Computed values

- hexagonal WC (space group #187): r2SCAN+rVV10//rev-vdW-DF2 (remark: not checked against measurements) harmonic-level free energy change on formation from the elements at 200 °C -0.212 eV atom⁻¹, harmonic-level free energy change on formation from the elements at 300 °C -0.210 eV atom⁻¹, harmonic-level free energy change on formation from the elements at 400 °C -0.208 eV atom⁻¹
- α-Nb2C (space group #62): rev-vdW-DF2 (remark: not checked against measurements) harmonic-level free energy change on formation from the elements at 200 °C -0.533 eV atom⁻¹, harmonic-level free energy change on formation from the elements at 300 °C -0.528 eV atom⁻¹, harmonic-level free energy change on formation from the elements at 400 °C -0.523 eV atom⁻¹
- gamma-TiH (space group #131): rev-vdW-DF2 (remark: not checked against measurements) G_f at 200 °C vs. solid Ti and H2 gas at 1 bar (harmonic) -0.189 eV atom⁻¹, G_f at 300 °C vs. solid Ti and H2 gas at 1 bar (harmonic) -0.152 eV atom⁻¹, G_f at 400 °C vs. solid Ti and H2 gas at 1 bar (harmonic) -0.115 eV atom⁻¹
- WO2Cl2 (space group Pmc21): RPBE//rev-vdW-DF2 (remark: not checked against measurements; has imaginary modes) harmonic-approximation Gibbs energy of formation, T = 200 °C, references solid W, p(O2) = 1 bar and p(Cl2) = 1 bar -1.206 eV atom⁻¹, harmonic-approximation Gibbs energy of formation, T = 300 °C, references solid W, p(O2) = 1 bar and p(Cl2) = 1 bar -1.141 eV atom⁻¹, harmonic-approximation Gibbs energy of formation, T = 400 °C, references solid W, p(O2) = 1 bar and p(Cl2) = 1 bar -1.076 eV atom⁻¹
- monoclinic MoO2 (space group P21/c): RPBE//rev-vdW-DF2 (remark: not checked against measurements) G_f at 200 °C vs. solid Mo and O2 gas at 1 bar (harmonic) -1.411 eV atom⁻¹, G_f at 300 °C vs. solid Mo and O2 gas at 1 bar (harmonic) -1.348 eV atom⁻¹, G_f at 400 °C vs. solid Mo and O2 gas at 1 bar (harmonic) -1.285 eV atom⁻¹
- TaBr5 (space group #62): r2SCAN+rVV10//rev-vdW-DF2 (remark: not checked against measurements) G_f at 200 °C vs. solid Ta and Br2 gas at 1 bar (harmonic) -0.983 eV atom⁻¹, G_f at 300 °C vs. solid Ta and Br2 gas at 1 bar (harmonic) -0.920 eV atom⁻¹, G_f at 400 °C vs. solid Ta and Br2 gas at 1 bar (harmonic) -0.858 eV atom⁻¹
- AlI3 (space group #14): optB88-vdW//rev-vdW-DF2 (remark: not checked against measurements) G_f at 200 °C vs. solid Al and I2 gas at 1 bar (harmonic) -0.761 eV atom⁻¹, G_f at 300 °C vs. solid Al and I2 gas at 1 bar (harmonic) -0.707 eV atom⁻¹, G_f at 400 °C vs. solid Al and I2 gas at 1 bar (harmonic) -0.654 eV atom⁻¹
- B2 RuAl (space group #221): rev-vdW-DF2 (remark: not checked against measurements) harmonic-level free energy change on formation from the elements at 200 °C -0.616 eV atom⁻¹, harmonic-level free energy change on formation from the elements at 300 °C -0.613 eV atom⁻¹, harmonic-level free energy change on formation from the elements at 400 °C -0.610 eV atom⁻¹
- ZrCl3 (space group #193): rev-vdW-DF2 (remark: not checked against measurements; has imaginary modes; open d shells are described poorly without a U) G_f at 200 °C vs. solid Zr and Cl2 gas at 1 bar (harmonic) -1.632 eV atom⁻¹, G_f at 300 °C vs. solid Zr and Cl2 gas at 1 bar (harmonic) -1.575 eV atom⁻¹, G_f at 400 °C vs. solid Zr and Cl2 gas at 1 bar (harmonic) -1.519 eV atom⁻¹
- cubic Ti2C: rev-vdW-DF2 (remark: not checked against measurements) harmonic-level free energy change on formation from the elements at 200 °C -0.692 eV atom⁻¹, harmonic-level free energy change on formation from the elements at 300 °C -0.687 eV atom⁻¹, harmonic-level free energy change on formation from the elements at 400 °C -0.683 eV atom⁻¹
- MnP-type WP (space group #62): RPBE//rev-vdW-DF2 (remark: not checked against measurements) ΔG_f at T = 200 °C (harmonic, reference states: solid W, black P) -0.346 eV atom⁻¹, ΔG_f at T = 300 °C (harmonic, reference states: solid W, black P) -0.344 eV atom⁻¹, ΔG_f at T = 400 °C (harmonic, reference states: solid W, black P) -0.341 eV atom⁻¹
- ScF3 (space group #167): optB88-vdW//rev-vdW-DF2 (remark: not checked against measurements; has imaginary modes) G_f at 200 °C vs. solid Sc and F2 gas at 1 bar (harmonic) -3.851 eV atom⁻¹, G_f at 300 °C vs. solid Sc and F2 gas at 1 bar (harmonic) -3.792 eV atom⁻¹, G_f at 400 °C vs. solid Sc and F2 gas at 1 bar (harmonic) -3.735 eV atom⁻¹
- RuI3 (space group #59): RPBE//rev-vdW-DF2 (remark: not checked against measurements) G_f at 200 °C vs. solid Ru and I2 gas at 1 bar (harmonic) 0.250 eV atom⁻¹, G_f at 300 °C vs. solid Ru and I2 gas at 1 bar (harmonic) 0.310 eV atom⁻¹, G_f at 400 °C vs. solid Ru and I2 gas at 1 bar (harmonic) 0.368 eV atom⁻¹
- rock-salt NbC (space group Fm-3m): RPBE//rev-vdW-DF2 (remark: not checked against measurements) harmonic-level free energy change on formation from the elements at 200 °C -0.545 eV atom⁻¹, harmonic-level free energy change on formation from the elements at 300 °C -0.544 eV atom⁻¹, harmonic-level free energy change on formation from the elements at 400 °C -0.543 eV atom⁻¹
- Ta4N5 (space group I4/m): optB88-vdW//rev-vdW-DF2 (remark: not checked against measurements) G_f at 200 °C vs. solid Ta and N2 gas at 1 bar (harmonic) -1.015 eV atom⁻¹, G_f at 300 °C vs. solid Ta and N2 gas at 1 bar (harmonic) -0.963 eV atom⁻¹, G_f at 400 °C vs. solid Ta and N2 gas at 1 bar (harmonic) -0.912 eV atom⁻¹
- C15 ZrZn2 (space group #227): RPBE//rev-vdW-DF2 (remark: not checked against measurements) harmonic-level free energy change on formation from the elements at 200 °C -0.260 eV atom⁻¹, harmonic-level free energy change on formation from the elements at 300 °C -0.255 eV atom⁻¹, harmonic-level free energy change on formation from the elements at 400 °C -0.249 eV atom⁻¹
- B13C2 (space group #166): r2SCAN+rVV10//rev-vdW-DF2 (remark: not checked against measurements) harmonic-level free energy change on formation from the elements at 200 °C -0.103 eV atom⁻¹, harmonic-level free energy change on formation from the elements at 300 °C -0.104 eV atom⁻¹, harmonic-level free energy change on formation from the elements at 400 °C -0.105 eV atom⁻¹
- MoOCl3 (space group P21/c): rev-vdW-DF2 (remark: not checked against measurements; has imaginary modes; open d shells are described poorly without a U) harmonic-approximation Gibbs energy of formation, T = 200 °C, references solid Mo, p(O2) = 1 bar and p(Cl2) = 1 bar -0.985 eV atom⁻¹, harmonic-approximation Gibbs energy of formation, T = 300 °C, references solid Mo, p(O2) = 1 bar and p(Cl2) = 1 bar -0.925 eV atom⁻¹, harmonic-approximation Gibbs energy of formation, T = 400 °C, references solid Mo, p(O2) = 1 bar and p(Cl2) = 1 bar -0.865 eV atom⁻¹
- tetragonal Pt2Si: optB88-vdW//rev-vdW-DF2 (remark: not checked against measurements) harmonic-level free energy change on formation from the elements at 200 °C -0.636 eV atom⁻¹, harmonic-level free energy change on formation from the elements at 300 °C -0.636 eV atom⁻¹, harmonic-level free energy change on formation from the elements at 400 °C -0.635 eV atom⁻¹
- Rh5Si3 (space group Pbam): rev-vdW-DF2 (remark: not checked against measurements) harmonic-level free energy change on formation from the elements at 200 °C -0.731 eV atom⁻¹, harmonic-level free energy change on formation from the elements at 300 °C -0.734 eV atom⁻¹, harmonic-level free energy change on formation from the elements at 400 °C -0.736 eV atom⁻¹
- m-ZrO2: optB88-vdW//rev-vdW-DF2 (remark: not checked against measurements) G_f at 200 °C vs. solid Zr and O2 gas at 1 bar (harmonic) -3.404 eV atom⁻¹, G_f at 300 °C vs. solid Zr and O2 gas at 1 bar (harmonic) -3.340 eV atom⁻¹, G_f at 400 °C vs. solid Zr and O2 gas at 1 bar (harmonic) -3.276 eV atom⁻¹
- Hf2Zn (space group #139): r2SCAN+rVV10//rev-vdW-DF2 (remark: not checked against measurements) harmonic-level free energy change on formation from the elements at 200 °C -0.198 eV atom⁻¹, harmonic-level free energy change on formation from the elements at 300 °C -0.196 eV atom⁻¹, harmonic-level free energy change on formation from the elements at 400 °C -0.194 eV atom⁻¹
- monoclinic Nb6C5: RPBE//rev-vdW-DF2 (remark: not checked against measurements) harmonic-level free energy change on formation from the elements at 200 °C -0.605 eV atom⁻¹, harmonic-level free energy change on formation from the elements at 300 °C -0.601 eV atom⁻¹, harmonic-level free energy change on formation from the elements at 400 °C -0.597 eV atom⁻¹
- MnP-type NiSi (space group #62): optB88-vdW//rev-vdW-DF2 (remark: not checked against measurements) harmonic-level free energy change on formation from the elements at 200 °C -0.422 eV atom⁻¹, harmonic-level free energy change on formation from the elements at 300 °C -0.423 eV atom⁻¹, harmonic-level free energy change on formation from the elements at 400 °C -0.423 eV atom⁻¹
- HfB12 (space group Fm-3m): r2SCAN+rVV10//rev-vdW-DF2 (remark: not checked against measurements) harmonic-level free energy change on formation from the elements at 200 °C -0.213 eV atom⁻¹, harmonic-level free energy change on formation from the elements at 300 °C -0.215 eV atom⁻¹, harmonic-level free energy change on formation from the elements at 400 °C -0.217 eV atom⁻¹
- delta-MoN (space group #186): optB88-vdW//rev-vdW-DF2 (remark: not checked against measurements) G_f at 200 °C vs. solid Mo and N2 gas at 1 bar (harmonic) -0.359 eV atom⁻¹, G_f at 300 °C vs. solid Mo and N2 gas at 1 bar (harmonic) -0.315 eV atom⁻¹, G_f at 400 °C vs. solid Mo and N2 gas at 1 bar (harmonic) -0.271 eV atom⁻¹
- Nb3Cl7 (space group #64): rev-vdW-DF2 (remark: not checked against measurements) G_f at 200 °C vs. solid Nb and Cl2 gas at 1 bar (harmonic) -1.142 eV atom⁻¹, G_f at 300 °C vs. solid Nb and Cl2 gas at 1 bar (harmonic) -1.083 eV atom⁻¹, G_f at 400 °C vs. solid Nb and Cl2 gas at 1 bar (harmonic) -1.024 eV atom⁻¹
- NbBr4 (space group #12): r2SCAN+rVV10//rev-vdW-DF2 (remark: not checked against measurements) G_f at 200 °C vs. solid Nb and Br2 gas at 1 bar (harmonic) -0.976 eV atom⁻¹, G_f at 300 °C vs. solid Nb and Br2 gas at 1 bar (harmonic) -0.913 eV atom⁻¹, G_f at 400 °C vs. solid Nb and Br2 gas at 1 bar (harmonic) -0.850 eV atom⁻¹
- shcherbinaite (V2O5): r2SCAN+rVV10//rev-vdW-DF2 (remark: not checked against measurements; has imaginary modes) G_f at 200 °C vs. solid V and O2 gas at 1 bar (harmonic) -2.168 eV atom⁻¹, G_f at 300 °C vs. solid V and O2 gas at 1 bar (harmonic) -2.104 eV atom⁻¹, G_f at 400 °C vs. solid V and O2 gas at 1 bar (harmonic) -2.040 eV atom⁻¹
- NiF3 (space group #148): r2SCAN+rVV10//rev-vdW-DF2 (remark: not checked against measurements; open d shells are described poorly without a U) G_f at 200 °C vs. solid Ni and F2 gas at 1 bar (harmonic) -1.673 eV atom⁻¹, G_f at 300 °C vs. solid Ni and F2 gas at 1 bar (harmonic) -1.610 eV atom⁻¹, G_f at 400 °C vs. solid Ni and F2 gas at 1 bar (harmonic) -1.548 eV atom⁻¹
- α-Zn3P2 (space group P42/nmc): rev-vdW-DF2 (remark: not checked against measurements) ΔG_f at T = 200 °C (harmonic, reference states: solid Zn, black P) -0.201 eV atom⁻¹, ΔG_f at T = 300 °C (harmonic, reference states: solid Zn, black P) -0.203 eV atom⁻¹, ΔG_f at T = 400 °C (harmonic, reference states: solid Zn, black P) -0.206 eV atom⁻¹
- Nb2F5 (space group Im-3m): optB88-vdW//rev-vdW-DF2 (remark: not checked against measurements; has imaginary modes; open d shells are described poorly without a U) G_f at 200 °C vs. solid Nb and F2 gas at 1 bar (harmonic) -2.627 eV atom⁻¹, G_f at 300 °C vs. solid Nb and F2 gas at 1 bar (harmonic) -2.567 eV atom⁻¹, G_f at 400 °C vs. solid Nb and F2 gas at 1 bar (harmonic) -2.507 eV atom⁻¹